Simulation summary

| crystal | case | method | remark | result |
|---|---|---|---|---|
| Ag(111) on Y₂SiO₅(−111) (X2 oxyorthosilicate type) | - | r²SCAN+rVV10 with HSE06 band edges | - | electron barrier height 3.26 eV |
| S in place of Ge at the interface of Al(001) on Ge(001) | 1.55×10¹⁴ per cm² | r2SCAN meta-GGA | another sort of site lies lower; an idealized interface; this method failed its lab check | Φ_Bn 0.08 eV; p-type Schottky barrier height 0.27 eV |